Computed values

Mn at the Σ5 (210)[001] symmetric tilt grain boundary in bcc Mo, 1.13 solute atoms per nm² / DFT-PBEsol (remark: the same calculation in r2SCAN missed its lab check) / ΔE_seg of the lowest-energy segregation site vs. the most stable bulk Mo site (negative = favourable): -0.88 eV